gas-phase dissociative ionization e⁻ + InCl3(NCMe) → InCl2(NCMe)⁺ + Cl + 2 e⁻, NCMe: acetonitrile by r2SCAN-D4//ωB97X-D3(BJ) (remark: not checked against measurements) -> thermochemical threshold energy at 0 K 10.65 eV
the gas-phase dissociative electron attachment e⁻ + AsH2(NH2) → AsH(NH2)⁻ + H by r2SCAN-D4//ωB97X-D3(BJ) (remark: not checked against measurements) -> thermochemical threshold energy at 0 K 2.10 eV
Cl-atom loss on electron ionization of gaseous HfFCl₂ (products: HfFCl⁺ + Cl + 2 e⁻) by B2GP-PLYP-D3(BJ)//ωB97X-D3(BJ) (remark: not checked against measurements) -> thermochemical threshold energy at 0 K 12.74 eV
gas-phase ion-pair formation e⁻ + ZrF4(py) → ZrF4⁻ + pyridine⁺ + e⁻, py: pyridine by PBE0-D3(BJ)//ωB97X-D3(BJ) (remark: not checked against measurements) -> thermochemical threshold energy at 0 K 9.40 eV